First-principles data

r²SCAN predicts that V_Cu^{0} (site 3 of 3) in Pd3Cu5 (Cmmm, orthorhombic) (32-atom cell) has a density of electronic states g(E) within roughly 0.4 eV on either side of the Fermi level of 0.488 states/eV per atom. HSEsol gives Sc2TiZn3 (110) (P4/mmm, tetragonal) (9.1 Å film) (remark: doubtful: it includes the strain energy of another functional's geometry) a surface energy σ of 1.72 J/m2. HSE predicts that NbMoW4CN5 (Pm, monoclinic) (remark: doubtful: this method may have relaxed the cell to another structure than the given one) has a density of electronic states g(E) within roughly 0.4 eV on either side of the Fermi level of 0.302 states/eV per atom and a ΔE_mix vs. Pm NbW5CN5 and Pm NbMo5CN5 of -13.93 meV atom⁻¹. GGA-PBEsol predicts that CuAl2-type Ta2Ni has an elastic stiffness constant C33 of 401.2 GPa, an elastic stiffness constant C44 of 94.55 GPa, a Poisson's ratio (Voigt–Reuss–Hill average) of 0.328, a longitudinal wave speed c_L in a polycrystal of 4.815 km/s, a transverse elastic wave velocity in the polycrystal of 2.433 km/s and a Θ_D (elastic) of 327.8 K. GGA-PBEsol predicts that As_Ge (5-fold site) in La2ScRh4Ge3 (C222, orthorhombic) (1 in 9) has a ΔE_sub of -0.29 eV. HSE gives Y2ZrAs3 (I4/mmm, tetragonal) a density of electronic states g(E) within roughly 0.2 eV on either side of the Fermi level of 0.241 states/eV per atom. DFT-LDA predicts that As_Se (site 3 of 3) in ordered GeS0.5Se1.5 (Cm, monoclinic) (5.56% As) has a computed largest gap near E_F of 0.394 eV and a computed energy gap between occupied and unoccupied states of 0.394 eV. r²SCAN predicts that a (101) film of Zr3Fe2Au (about 9 Å thick (on the ordered crystal's own axes), with Co for the outermost Fe) (remark: doubtful) has an electron work function of 3.87 eV. HSE predicts that Zr3NO (0001) (R-3, rhombohedral) (20.8 Å film) has a computed bandgap of 0.00 eV. HSE03 gives V_Al^{0} in MgHfAl2 (P4/mmm, tetragonal) (32-atom cell) a density of electronic states g(E) within roughly 0.4 eV on either side of the Fermi level of 0.293 states/eV per atom. r²SCAN predicts that Mo5Al (C2/m, monoclinic) has a density of electronic states g(E) within roughly 0.4 eV on either side of the Fermi level of 0.581 states/eV per atom, a G_H of 109.6 GPa, an isotropic Young's modulus in the Voigt–Reuss–Hill (VRH) scheme of 284.6 GPa, a Poisson's ratio (Voigt–Reuss–Hill average) of 0.298, a longitudinal wave speed c_L in a polycrystal of 6.481 km/s and a transverse elastic wave velocity in the polycrystal of 3.477 km/s. HSE gives CaMg3 (10-11) (P63/mmc, hexagonal) (15.7 Å film) a density of electronic states g(E) within roughly 0.2 eV on either side of the Fermi level of 0.529 states/eV per atom. r²SCAN gives Hf_Zr in ZrPt6Sn (P4/mmm, tetragonal) (1 in 4) a ΔE_sub of -0.15 eV. HSE gives Na3Tl2Br5 (C2/m, monoclinic) a min. internuclear distance of 2.849 Å. SevenNet-0 (machine-learned potential) predicts that ScTaPd6 (P4/mmm) has an average volume per atom of 15.8 Å³/atom. r²SCAN predicts that ScZr2NbC4 (Imma, orthorhombic) has a formation energy of -0.90 eV per atom. GGA-PBEsol gives the (101) surface of Nb4WSi3 (I4/mcm) (9.0 Å film) a density of electronic states g(E) within roughly 0.2 eV on either side of the Fermi level of 0.552 states/eV per atom. HSE06+D3(BJ) gives AtBr2Cl (Cmc21, orthorhombic) a B_0 of 14 GPa. vdW-DF2 predicts that MgIrRhAl (F-43m, cubic) has an average volume per atom of 15.0 Å³/atom. GGA-PBEsol predicts that Al_Sn in 312 MAX phase Hf3C2Sn (1 in 6) has a density of electronic states g(E) within roughly 0.4 eV on either side of the Fermi level of 0.236 states/eV per atom. GGA-PBEsol predicts that Hf2Zr2CN (Cmmm) has a density of electronic states g(E) within roughly 0.2 eV on either side of the Fermi level of 0.558 states/eV per atom, a G_H of 102.2 GPa, an isotropic Young's modulus in the Voigt–Reuss–Hill (VRH) scheme of 259.2 GPa, a Poisson's ratio (Voigt–Reuss–Hill average) of 0.269, a longitudinal wave speed c_L in a polycrystal of 5.718 km/s and a transverse elastic wave velocity in the polycrystal of 3.216 km/s. GGA-PBEsol gives Ni2AuSn2 (P3m1, trigonal) (remark: without LO-TO splitting) a top zone-centre optical mode of 241 1/cm. r²SCAN+D3(BJ)+SOC gives WMo2S6 (Cm, monoclinic) a hole effective mass (harmonic mean over directions) of 0.788 m₀. PET-OMAD-S (machine-learned potential) gives AlNbC2 (R-3m, rhombohedral) a formation energy of -0.11 eV per atom.